Calculations on SnGeSe2 [Pmn21] (-0.5% uniaxial strain along [100]) with r²SCAN+rVV10 yield a distance from tin to the furthest atom in its first coordination sphere of 2.764 Å and a mean lateral strain ε_lat of 0.218 %.